Computed values

With PBE, we obtain for SnTiSe4 (P-3m1, trigonal) (remark: doubtful: it includes the strain energy of another functional's geometry) an enthalpy of formation of -0.68 eV per atom.
Calculations on Lu2In3Sn3 (Pmm2, orthorhombic) with WC yield an enthalpy of formation of -0.39 eV per atom.
Calculations on AuAgBr2 (R3m, rhombohedral) with PET-MAD-S 1.6 (machine-learned potential) yield an enthalpy of formation of -0.23 eV per atom.
Calculations on Sn5C4Ge (R3m) with r²SCAN+rVV10 yield an enthalpy of formation of 0.71 eV per atom.
Calculations on NbRu3O8 (Cmmm) with WC (remark: doubtful: it includes the strain energy of another functional's geometry) yield an enthalpy of formation of -1.53 eV per atom.
With r2SCAN, we obtain for VTa2NbSe8 (Pmmm, orthorhombic) (remark: doubtful: it includes the strain energy of another functional's geometry) an enthalpy of formation of -0.73 eV per atom.
Calculations on SnPbSi6 (R3m) with PBE yield an enthalpy of formation of 0.22 eV per atom.
Calculations on LaScS3 (P3m1, trigonal) with SevenNet-l3i5 (machine-learned potential) (remark: doubtful: it relaxed to a cell whose proportions differ from the given one's by over 8%) yield an enthalpy of formation of -1.90 eV per atom.
Calculations on Au3Sb (Pmm2, orthorhombic) with optB88-vdW (remark: doubtful: it includes the strain energy of another functional's geometry) yield an enthalpy of formation of 0.11 eV per atom.
Calculations on TaHfC2 (C2/m, monoclinic) with r2SCAN (remark: doubtful: it includes the strain energy of another functional's geometry) yield an enthalpy of formation of -0.96 eV per atom.
Calculations on InAl5Sb6 (Pmm2, orthorhombic) with PBEsol yield an enthalpy of formation of -0.11 eV per atom.
Calculations on SrSnBr4 (P4/nmm, tetragonal) with MACE-MPA-0+D3(BJ) (machine-learned potential) yield an enthalpy of formation of -1.63 eV per atom.
With PBE+U, we obtain for GdCoGaAl3 (Pmma, orthorhombic) an enthalpy of formation of -0.51 eV per atom.
With PBE, we obtain for titanium monoantimonide (TiSb) (P63/mmc, hexagonal) an enthalpy of formation of -0.42 eV per atom.
Calculations on CdAlTlTe4 (I-4, tetragonal) with PBE yield an enthalpy of formation of -0.33 eV per atom.
Calculations on CdSrF2I2 (R-3m, rhombohedral) with PET-MAD-S 1.6+D3(BJ) (machine-learned potential) yield an enthalpy of formation of -2.51 eV per atom.
Calculations on Sc2HfNbAg4 (Pmm2, orthorhombic) with PBE (remark: doubtful: it includes the strain energy of another functional's geometry) yield an enthalpy of formation of 0.03 eV per atom.
With LDA, we obtain for Co3Ga2Sn2 (Cm) (remark: doubtful: it includes the strain energy of another functional's geometry) an enthalpy of formation of -0.12 eV per atom.
Calculations on SnWTe4 (P-6m2, hexagonal) with rev-vdW-DF2 yield an enthalpy of formation of 0.05 eV per atom.
Calculations on ordered Cd0.4Hg0.4Zn0.2Se (Imm2, orthorhombic) with LDA yield an enthalpy of formation of -0.40 eV per atom.
Calculations on Ge2WO5 (C2/m) with r2SCAN (remark: doubtful: it includes the strain energy of another functional's geometry) yield an enthalpy of formation of -1.63 eV per atom.
With r2SCAN, we obtain for AlTa5C6 (P-3m1, trigonal) an enthalpy of formation of -0.58 eV per atom.
With SCAN, we obtain for ordered MoSe0.75Te1.25 (Pm, monoclinic) (remark: doubtful: it includes the strain energy of another functional's geometry) an enthalpy of formation of -0.36 eV per atom.
Calculations on PbSrCrBiSe6 (F-43m, cubic) with SevenNet-l3i5 (machine-learned potential) yield an enthalpy of formation of -0.42 eV per atom.
With PBE, we obtain for GeGa2Te4 (I-4m2, tetragonal) an enthalpy of formation of -0.06 eV per atom.
With PBEsol, we obtain for MnCoF4 (Cmmm) an enthalpy of formation of -1.96 eV per atom.
With LDA, we obtain for Hf2WS3Te3 (Cm, monoclinic) (remark: doubtful: it includes the strain energy of another functional's geometry) an enthalpy of formation of -0.89 eV per atom.
With PBE, we obtain for Hf2Mn3CuBi3 (P63/mcm, hexagonal) an enthalpy of formation of 0.23 eV per atom.
Calculations on Si2C3 (R-3m, rhombohedral) with LDA (remark: doubtful: it includes the strain energy of another functional's geometry) yield an enthalpy of formation of 0.50 eV per atom.
Calculations on Au2ZnGeS4 (I-42m, tetragonal) with r2SCAN yield an enthalpy of formation of -0.29 eV per atom.
With r2SCAN, we obtain for cubic Heusler Mn3Ge (remark: doubtful) an enthalpy of formation of 0.02 eV per atom.
With PBE, we obtain for B82 Ni2In an enthalpy of formation of -0.03 eV per atom.